DFT results

At the r²SCAN level, Co$_{2}$InSn$_{2}$Pb (#65) shows an E$_{form}$ of 0.18 eV atom⁻¹.
According to HSE06, a (010)-oriented AgBi$_{2}$Se$_{3}$Cl surface (#11) (10.2 Å thin film) (remark: doubtful: it includes the strain energy of another functional's geometry) has a surface energy γ of 0.36 J m-2.
According to GGA-PBEsol, Fe$_{3}$Co$_{2}$Ni$_{7}$ (#5) has a separation of the closest pair of atoms of 2.440 Å.
According to GGA-PBEsol, a Pd-for-Ir substitution (PdIr) in La$_{2}$IrGe$_{3}$ (#191) (1 of 4 replaced) has a ΔE$_{sub}$ of -0.52 eV.
According to GGA-PBEsol, BaAg$_{3}$Sb$_{2}$ (#12) has an E$_{form}$ of -0.41 eV atom⁻¹.
At the GGA-PBEsol level, a neutral S vacancy defect (Va$_{S}$) in BaVS$_{2}$O$_{8}$ (#148) (supercell size: 36 atoms, reference: pure elements) shows an energy of formation of -0.70 eV.
According to PET-OMAD-S (machine-learned potential), a Cd-for-Al substitution (CdAl) in ZrRuAl (#157) (1 of 9 replaced) has a ΔE$_{sub}$ of 1.24 eV.
At the M11-L level, Zn3CuS4 (P-43m) (remark: doubtful: the average over energy may be far from the value at the Fermi level itself, and can even change the other way) shows an average DOS within approximately ±0.4 eV of the Fermi level of 0.548 states/eV per atom.
According to r²SCAN, the (001) surface of Fe (Fm-3m) (6.8 Å film) has a computed VBM–CBM gap of 0.00 eV. In the lab, bulk Fe (phase not stated) shows a band gap of 0 eV (a metal, no gap).
According to r2SCAN+D3(BJ), Zn$_{5}$HgS$_{6}$ (#1) has a bulk modulus B of 83 GPa.
According to SOGGA, the (110) surface of MnFe2CoNi2 (P4/mmm) (6.9 Å film) (remark: doubtful: it includes the strain energy of another functional's geometry) has a surface energy γ of 2.82 J m-2.
At the LDA level, TiRhCu (I4mm) shows an average DOS within approximately ±0.4 eV of the Fermi level of 0.613 states/eV per atom.
According to r2SCAN+rVV10, a (10$\bar{1}$0)-oriented CoPdSb$_{2}$ surface (#164) (10.3 Å thin film) has a surface energy γ of 1.15 J m-2.
At the r²SCAN level, a (11$\bar{2}$0)-oriented ZrAuIn surface (#194) (9.6 Å thin film) shows an average DOS within approximately ±0.2 eV of the Fermi level of 0.538 states/eV per atom.
At the HSE06+D3 level, a sheet of WMoS2Te2 (P2/m) (2 layers) shows a computed VBM–CBM gap of 1.49 eV.
According to r²SCAN, HfNi$_{2}$Si$_{2}$ (#129) has a length of lattice vector a of 3.698 Å, a c-axis lattice parameter of 9.723 Å, a calculated density of 8.796 g/cm^3, a mean nearest-neighbour distance of 2.358 Å and a separation of the closest pair of atoms of 2.217 Å.